Relaxed structures from a DFT study of N on O's site near the interface of amorphous Al2O3 on amorphous InGaZn4O7

They can include metastable forms and reference structures, such as a clean host or a free molecule. Learned potentials proposed many of the starting structures, and made any amorphous part.

A periodic cell (Al104Ga22In22NO309Zn88, charge +1, net moment 2 μB), relaxed in HSE06:
546
Lattice="11 11 0 -11 11 0 0 0 25.5228" pbc="T T T"
Zn 3.577 4.379 0.039
Al -7.378 12.343 0.027
Al 3.624 12.345 0.029
Zn 3.573 15.389 0.032
Zn 0.56 1.345 0.172
O -2.431 7.766 0.166
Zn 0.561 12.339 0.167
O -5.479 14.875 0.159
O 5.518 14.883 0.16
O -2.436 18.76 0.17
Al -0.308 4.593 0.32
Zn 2.272 6.946 0.311
Al -0.305 15.586 0.325
Zn -0.473 7.91 0.42
Zn -5.908 8.637 0.359
Zn 5.098 8.635 0.363
Zn 2.25 17.969 0.351
Zn -0.477 18.903 0.408
Ga -4.351 11.498 0.49
Ga 6.648 11.498 0.498
O -3.992 9.731 0.564
O 7.006 9.729 0.568
In -3.421 5.833 0.654
In -3.42 16.828 0.655
O -7.797 8.84 0.765
O 3.205 8.828 0.757
O 3.001 5.612 1.417
O -4.988 7.207 1.411
O 6.018 7.201 1.42
Zn -2.378 13.302 1.399
Zn 8.622 13.299 1.405
O 3.003 16.61 1.421
O -7.037 12.858 1.685
O 3.967 12.861 1.687
O -0.564 1.557 1.815
O -0.561 12.559 1.814
O -3.228 3.978 2.05
O -3.224 14.987 2.049
O -0.128 4.485 2.1
O 0.857 7.611 2.098
In -3.254 8.455 2.102
In 7.749 8.453 2.106
O -4.121 12.359 2.096
O 6.873 12.358 2.105
O -0.125 15.478 2.109
O 0.874 18.599 2.086
In -5.272 14.191 2.253
In 5.729 14.196 2.255
Zn 4.464 6.524 2.371
Zn 4.47 17.521 2.37
Zn 1.358 5.713 2.547
O -2.357 6.585 2.54
Zn -8.63 8.896 2.599
Zn 2.365 8.891 2.58
Zn 1.37 16.701 2.563
O -2.325 17.594 2.556
Zn -0.305 10.902 2.772
Zn 10.699 10.901 2.78
O -1.465 9.357 2.954
O -9.324 10.685 3.037
O 1.68 10.683 3.036
Ga -7.941 11.962 3.038
Ga 3.065 11.963 3.033
O -1.467 20.356 2.953
Zn 0.33 2.806 3.142
Zn 0.338 13.795 3.149
O 4.87 4.869 3.292
O 4.881 15.873 3.303
Zn -0.506 7.7 3.542
Zn -0.515 18.681 3.513
In -2.076 4.829 3.63
O -7.2 7.911 3.615
O 3.79 7.917 3.611
O -4.038 9.582 3.635
O 6.957 9.579 3.635
In -2.056 15.821 3.628
O 2.175 2.446 3.782
O -6.601 11.016 3.843
O 4.398 11.014 3.848
Zn -4.688 11.639 3.847
O 2.182 13.438 3.796
Zn 6.315 11.644 3.858
O -5.435 13.536 4.347
O 1.948 5.475 4.431
Zn -5.708 8.937 4.436
Zn 5.274 8.957 4.42
O 5.545 13.536 4.362
O 1.958 16.457 4.443
In 3.423 3.869 4.608
Ga -2.357 10.004 4.597
Ga 8.639 9.993 4.601
In 3.445 14.859 4.616
O -0.797 3.416 4.667
O -0.786 14.402 4.678
Zn -5.24 5.716 4.836
O -0.718 11.161 4.778
O 10.266 11.155 4.78
Zn -5.235 16.702 4.813
O 0.93 19.383 4.844
O 0.927 8.404 4.881
O -1.056 6.332 5.014
O -1.041 17.311 5.027
Zn 2.604 7.317 5.068
Zn -9.959 10.335 5.114
Zn 1.069 10.358 5.08
Zn 2.615 18.309 5.07
O -3.421 5.011 5.285
O -3.417 16.006 5.272
O -3.326 11.417 5.362
O 7.661 11.396 5.378
O 6.349 7.356 5.541
O -4.648 7.367 5.559
In 0.368 4.848 5.717
Zn -6.749 11.46 5.731
Zn 4.245 11.473 5.729
In 0.386 15.827 5.736
O -2.078 8.646 5.813
O -2.081 19.624 5.808
Ga -2.872 6.863 5.911
Zn -1.588 12.521 5.949
Ga -2.872 17.849 5.899
Zn 9.398 12.511 5.952
O -6.368 15.63 6.058
O 4.629 15.638 6.079
O -5.918 9.732 6.196
O 5.059 9.728 6.2
O -8.607 11.205 6.198
O 2.39 11.196 6.229
In -4.554 14.206 6.166
In 6.437 14.219 6.182
O 1.767 3.571 6.646
In -0.25 7.977 6.6
In -0.237 18.947 6.565
O 1.78 14.565 6.688
O 3.241 7.708 6.848
O 3.231 18.72 6.849
Zn -4.375 10.792 6.91
Zn 6.609 10.773 6.923
Zn 1.486 1.642 7.004
O 5.357 12.44 7.031
O -5.633 12.451 7.024
Zn 1.489 12.644 7.04
O -2.813 13.462 7.148
O 8.176 13.456 7.146
Zn -5.695 8.12 7.226
Zn 5.301 8.081 7.17
O 0.532 6.166 7.407
O 0.542 17.162 7.415
Zn -8.254 9.581 7.458
Zn 2.782 9.577 7.457
O 0.735 20.433 7.542
O -0.32 1.456 7.605
O -0.32 12.438 7.623
O -2.294 6.897 7.74
O 0.784 9.369 7.654
O -2.316 17.867 7.736
Zn 4.651 5.086 7.939
Zn 4.662 16.115 7.968
Zn 2.266 6.815 8.234
O -4.769 15.031 8.177
O 6.234 15.043 8.186
Zn 2.309 17.783 8.24
Ga 1.921 3.814 8.492
O 5.577 6.728 8.51
O -5.423 6.755 8.541
O 6.752 9.613 8.47
O -4.248 9.662 8.466
Ga 1.952 14.818 8.539
Zn -1.312 2.857 8.553
Zn -6.78 12.188 8.578
Zn 4.219 12.19 8.585
Zn -1.312 13.849 8.568
Zn 0.036 10.809 8.676
Zn 0.022 21.82 8.655
Zn -3.712 5.633 8.833
Zn -4.027 13.351 8.785
Zn 6.989 13.381 8.804
Zn -3.703 16.603 8.794
Zn -0.788 5.729 8.942
O -7.183 10.307 8.93
O -8.473 13.111 8.876
O 2.538 13.102 8.915
Zn -0.767 16.718 8.947
O 3.861 10.278 8.973
O 3.071 5.109 9.058
In -2.687 8.519 9.133
In 8.348 8.487 9.119
O 3.096 16.109 9.119
O 0.367 4.012 9.413
O -2.236 4.464 9.351
O 0.37 15.007 9.42
O -2.232 15.472 9.364
O -1.519 10.132 9.719
O 9.475 10.12 9.706
O 2.402 7.674 9.909
O -5.341 12.439 9.944
O 5.676 12.418 9.934
O 2.349 18.727 9.865
Zn -5.318 10.249 10.101
Zn 5.689 10.289 10.07
O 8.544 13.036 10.09
O -2.482 13.059 10.093
O -0.559 7.121 10.269
Zn 5.549 7.398 10.273
O -9.856 10.96 10.27
O 1.167 10.96 10.295
O -0.577 18.133 10.26
O -3.477 7.104 10.417
Zn -5.488 7.279 10.402
O -3.504 18.093 10.426
In -8.169 9.607 10.694
In 2.807 9.589 10.699
Ga -2.46 11.385 10.834
Ga 8.523 11.359 10.816
In -8.874 12.685 10.963
In 2.153 12.675 11.011
Ga -2.59 3.682 11.114
Zn 3.36 5.099 11.079
Ga 1.067 7.25 11.074
Ga -2.606 14.698 11.118
Ga 1.07 18.259 11.062
O -6.254 8.845 11.245
Zn 3.456 16.101 11.24
O 4.74 8.739 11.296
Zn 0.37 4.385 11.382
Zn -0.25 9.969 11.423
O -3.858 10.419 11.392
O 7.124 10.383 11.385
Ga -5.63 13.51 11.397
Ga 5.402 13.477 11.404
O -7.338 14.204 11.442
O 6.596 14.896 11.371
O -4.436 14.964 11.401
Zn 0.388 15.395 11.385
Zn -0.238 20.968 11.406
O 3.696 14.17 11.505
Zn -2.035 6.962 11.732
Zn -2.027 17.963 11.73
O -1.42 4.941 11.849
O -7.534 11.321 11.815
O 3.517 11.269 11.81
O -1.419 15.947 11.859
O 1.689 5.749 12.046
N 4.906 6.041 11.955
O -6.067 6.142 11.952
O 1.184 8.802 12.046
O 1.182 19.807 12.041
O 0.695 2.637 12.136
O 1.688 16.767 12.051
O -1.229 11.444 12.177
O 9.724 11.39 12.195
O 0.723 13.658 12.158
O -1.604 8.666 12.647
O -1.592 19.645 12.66
Zn -4.541 5.306 12.79
O -2.534 2.651 12.905
O -2.56 13.652 12.89
Zn -4.457 16.303 12.888
Zn -6.269 7.857 12.984
Zn -3.271 9.595 13.029
Zn 7.793 9.633 13.046
Ga -0.826 1.946 13.109
Zn 4.779 7.975 13.079
O 5.635 12.63 13.139
O -5.405 12.672 13.137
Ga -0.823 12.988 13.131
Al -6.908 11.54 13.417
Al 4.134 11.526 13.415
O -3.004 6.246 13.617
Zn 0.001 8.585 13.704
O -2.969 17.261 13.656
Zn 0.034 19.581 13.701
Zn -1.344 5.279 13.802
Zn -1.296 16.301 13.809
O 3.048 7.517 13.872
O 3.007 18.541 13.888
Al 2.007 6.063 14.034
Al 2.014 17.075 14.045
Zn 1.542 2.713 14.147
O -4.656 8.345 14.107
O 6.377 8.345 14.138
Ga -3.89 13.407 14.127
Ga 7.119 13.429 14.128
Zn -6.691 14.232 14.135
Zn 4.306 14.246 14.096
O 2.747 4.435 14.233
O 0.233 6.684 14.224
Zn 1.561 13.691 14.156
O 2.726 15.43 14.234
O 0.231 17.674 14.247
O -6.774 9.999 14.344
O 4.25 9.962 14.33
O 3.18 12.647 14.259
O -7.846 12.663 14.281
O 6.183 15.068 14.346
O 0.178 1.251 14.419
O -0.422 3.763 14.401
O 0.193 12.242 14.414
O -0.469 14.725 14.402
O -4.806 15.067 14.378
O -3.795 10.668 14.611
O 7.225 10.657 14.629
O 1.247 9.626 14.832
O 1.246 20.638 14.843
Al -3.433 7.327 14.977
Al -8.139 8.927 14.955
Al 2.854 8.909 14.953
Al -3.409 18.333 15.019
Al -5.209 9.779 15.261
Al 5.809 9.786 15.291
Al -10.623 11.012 15.563
Al 0.372 11.001 15.557
O -1.949 7.83 15.837
O -3.196 12.896 15.777
O 7.803 12.899 15.78
O -1.935 18.829 15.874
O 4.348 5.692 16.026
O 1.818 6.009 15.975
Al 0.187 6.721 16.05
O -1.284 10.424 15.959
O 9.725 10.427 15.971
Al -2.87 11.186 15.989
Al 8.145 11.195 16.002
O 4.342 16.683 16.013
O 1.827 17.009 15.996
Al -0.225 3.795 16.122
Al -0.236 14.774 16.12
Al -5.1 15.779 16.092
Al 5.898 15.785 16.061
Al 0.195 17.716 16.074
Al 2.957 4.449 16.156
O -4.2 6.389 16.225
O -6.408 14.243 16.182
O 4.586 14.234 16.16
Al 2.961 15.436 16.152
O -4.191 17.383 16.245
O 1.503 3.266 16.269
O 1.496 14.254 16.262
O -0.892 5.435 16.595
O -7.809 8.416 16.596
O 3.184 8.412 16.592
O -5.67 11.167 16.567
O 5.333 11.159 16.567
O -0.887 16.419 16.596
O -4.616 8.913 16.699
O 6.387 8.904 16.717
O -3.601 4.171 16.978
Al -1.267 8.967 16.97
O -3.597 15.163 17
Al -1.249 19.976 16.988
O 0.336 8.198 17.064
O 0.919 11.539 17.054
O -10.085 11.553 17.062
Al -6.156 12.782 17.136
Al 4.846 12.784 17.125
O 0.346 19.197 17.079
O -1.147 2.896 17.249
O -1.149 13.879 17.256
Al 3.523 6.49 17.427
Al 3.511 17.487 17.41
Al 1.625 2.009 17.54
Al 1.623 12.998 17.536
Al -3.034 13.536 17.537
Al 7.968 13.554 17.532
Al -2.442 5.37 17.55
Al -2.434 16.361 17.563
O -3.258 11.023 17.732
O 7.744 11.016 17.738
Al -4.581 7.461 17.79
Al 6.431 7.459 17.812
Al 1.923 8.653 17.836
Al 1.935 19.653 17.84
O 3.065 4.737 17.939
O 3.291 12.531 17.947
O 3.068 15.725 17.934
Al -4.911 10.25 17.983
Al 6.096 10.248 17.997
O -7.712 12.537 17.956
O -4.827 13.343 18.218
O 6.174 13.347 18.209
O -5.975 6.558 18.433
O 5.032 6.558 18.449
O -3.218 6.604 18.561
O 2.425 7.199 18.628
O -3.208 17.596 18.576
O 2.425 18.194 18.629
O -1.516 9.435 18.667
O -1.509 20.439 18.681
O -8.78 10.039 18.843
O 2.223 10.037 18.84
O 1.096 2.949 18.931
O 1.097 13.939 18.927
Al -0.798 3.082 19.106
O -1.831 4.582 19.102
O -5.022 8.821 19.072
O 5.989 8.82 19.087
O -2.207 12.903 19.099
O 8.797 12.906 19.087
Al -0.796 14.073 19.11
O -1.818 15.578 19.113
Al -2.055 11.143 19.242
Al 8.949 11.147 19.248
O -5.906 11.137 19.327
O 5.097 11.137 19.329
Al -7.667 11.339 19.257
Al 3.336 11.339 19.254
Al 2.513 4.189 19.495
Al 2.513 15.184 19.489
Al -5.253 14.103 19.731
Al 5.742 14.104 19.724
O -4.547 4.698 20.053
O 1.14 5.297 20.073
Al -5.807 5.936 20.077
Al 5.197 5.932 20.092
O 0.733 8.414 20.141
Al -0.993 8.511 20.062
O -7.05 14.115 20.11
O 3.947 14.109 20.105
O -4.541 15.695 20.065
O 1.143 16.291 20.073
Al -0.99 19.509 20.073
Al -2.821 5.634 20.151
Al -2.811 16.628 20.161
O 0.736 19.413 20.152
Al 2.031 6.96 20.335
O -0.322 11.253 20.259
O 10.677 11.257 20.266
Al 2.034 17.956 20.336
Al -9.817 10.148 20.426
Al 1.184 10.147 20.42
O -1.67 7.005 20.462
O -1.665 18.003 20.473
O 3.574 5.582 20.641
Al -5.953 8.644 20.568
Al 5.049 8.643 20.576
O -3.242 10.807 20.555
O 7.761 10.813 20.56
O 3.575 16.579 20.637
O -8.551 11.422 20.791
O 2.45 11.422 20.787
O -0.466 3.033 20.945
Al -4.89 11.347 20.865
Al 6.112 11.351 20.872
O -0.459 14.025 20.946
O -7.68 8.332 20.975
O 3.319 8.335 20.975
O 5.907 13.074 21.148
O -5.139 7.159 21.186
O 5.859 7.159 21.198
O -5.092 13.07 21.152
Al 0.571 4.365 21.423
Al 0.577 15.358 21.423
O -1.475 9.192 21.642
Al -0.25 1.432 21.669
O -5.7 9.987 21.656
O 5.301 9.989 21.66
Al -0.249 12.424 21.668
O -1.475 20.192 21.651
Al -6.737 13.633 21.849
Al 4.258 13.635 21.846
O 2.188 3.768 22.044
O -2.628 5.555 22.019
O 2.195 14.758 22.042
O -2.623 16.55 22.028
O 1.839 6.641 22.136
O 1.842 17.637 22.137
Al -1.972 7.302 22.184
Al -2.589 10.489 22.223
Al 8.413 10.494 22.228
Al -1.969 18.297 22.195
O -10.05 10.081 22.36
O 0.951 10.078 22.354
Al 3.286 5.337 22.508
O -1.761 12.129 22.519
O 9.241 12.132 22.526
Al 3.29 16.335 22.505
Al -8.648 11.322 22.58
Al 2.354 11.321 22.575
Al -8.014 8.066 22.743
Al 2.982 8.07 22.74
O -7.039 12.15 22.771
O 3.962 12.151 22.769
O -6.283 15.082 22.82
O 4.717 15.081 22.819
O 1.072 1.621 22.93
O 1.072 12.615 22.934
O -0.214 4.825 22.957
O -3.364 7.937 23.005
O 7.637 7.93 23.014
O -4.159 11.324 22.985
O 6.841 11.329 22.985
O -0.208 15.816 22.958
Al -5.019 7.217 23.078
Al 5.979 7.217 23.087
O -6.781 6.824 23.158
O 4.214 6.829 23.164
Al -2.046 4.593 23.335
O -0.564 7.498 23.265
Al -2.037 15.584 23.339
O -0.558 18.495 23.272
Al -0.381 9.312 23.363
Al -5.929 10.563 23.379
Al 5.071 10.567 23.381
O -3.438 14.382 23.397
O 7.561 14.385 23.398
Al -0.382 20.311 23.365
O -7.739 9.846 23.478
O 3.26 9.85 23.479
Al -3.098 12.661 23.538
Al 7.902 12.665 23.543
Al 0.815 6.361 23.64
Al 0.826 17.356 23.646
Al 1.649 3.269 23.765
Al 1.65 14.268 23.765
O -2.032 9.949 23.887
O 8.966 9.949 23.893
Al -4.952 15.216 23.999
Al 6.046 15.219 23.999
O 2.284 5.097 24.087
O -5.242 8.869 24.08
O 5.759 8.87 24.083
O 2.284 16.09 24.082
O -4.458 5.879 24.211
O 1.934 7.877 24.202
O -4.465 16.878 24.218
O 1.944 18.868 24.21
Al -3.295 8.891 24.546
Al 7.704 8.891 24.549
O -7.989 13.733 24.76
O 3.012 13.733 24.762
Al -8.878 9.57 24.992
Al 2.122 9.572 24.992
O 0.391 3.17 25.082
O -1.921 4.752 25.114
O 0.301 9.545 25.073
O -5.948 11.409 25.074
O 5.052 11.41 25.077
O 0.392 14.165 25.085
O -1.918 15.746 25.119
O 0.301 20.537 25.074
O -2.981 12.474 25.26
O 8.013 12.475 25.266
O 0.354 6.16 25.412
O 0.353 17.152 25.414
O -8.824 11.318 25.495
O 2.182 11.315 25.51
